compound  symmetry  functional  result
SnVSe₂  P6̄m2  r²SCAN  average Bader volume per Sn atom 29.3 Å³; average Bader volume per V atom 10.2 Å³; average Bader volume per Se atom 25.4 Å³
Ti₅Ga₂Te₂  Cmce  r²SCAN  average Bader volume per Ti atom 12.2 Å³; average Bader volume per Ga atom 21.5 Å³; average Bader volume per Te atom 30.4 Å³
SrZrP2  R3m  r²SCAN  average Bader volume per Sr atom 19.4 Å³; average Bader volume per Zr atom 13.9 Å³; average Bader volume per P atom 30.2 Å³
Rb₂ZnPH  P2₁/m  r²SCAN+rVV10  average Bader volume per Rb atom 30.1 Å³; average Bader volume per Zn atom 18.6 Å³; average Bader volume per P atom 39.3 Å³; average Bader volume per H atom 13.9 Å³
HfIrPtZn  I4̄m2  r²SCAN  average Bader volume per Hf atom 11.6 Å³; average Bader volume per Ir atom 20.0 Å³; average Bader volume per Pt atom 19.7 Å³; average Bader volume per Zn atom 11.3 Å³
Zr₂Rh₅Sb  Pbam  r²SCAN  average Bader volume per Zr atom 12.1 Å³; average Bader volume per Rh atom 17.3 Å³; average Bader volume per Sb atom 17.4 Å³
Sr3S2I2  C2/m  r²SCAN+rVV10  average Bader volume per Sr atom 19.8 Å³; average Bader volume per S atom 39.3 Å³; average Bader volume per I atom 53.6 Å³
Ca₂PdGa₂  C2/m  r²SCAN  average Bader volume per Ca atom 15.2 Å³; average Bader volume per Pd atom 27.0 Å³; average Bader volume per Ga atom 28.0 Å³
L12 CrPt3  Pm-3m  r²SCAN  average Bader volume per Cr atom 9.5 Å³; average Bader volume per Pt atom 16.6 Å³
CaPO3F·2H2O  P-1  r²SCAN+rVV10  average Bader volume per Ca atom 11.6 Å³; average Bader volume per H atom 1.8 Å³; average Bader volume per P atom 2.8 Å³; average Bader volume per O atom 16.4 Å³; average Bader volume per F atom 15.0 Å³
UCoH6  R-3m  r²SCAN  average Bader volume per U atom 19.2 Å³; average Bader volume per Co atom 10.3 Å³; average Bader volume per H atom 5.4 Å³
MgIrAl  P6̄2m  r²SCAN  average Bader volume per Mg atom 5.7 Å³; average Bader volume per Ir atom 36.2 Å³; average Bader volume per Al atom 6.8 Å³